PtSnTe in Pca21; r²SCAN; bulk modulus B0: 106 GPa
MgZn2Sb2 in P-3m1; r²SCAN; bulk modulus B0: 53 GPa